Simulation summary

Sc2YInO6 (space group R3) by PBE0 → computed largest energy gap near the Fermi level 6.325 eV, computed energy gap between occupied and unoccupied states 6.325 eV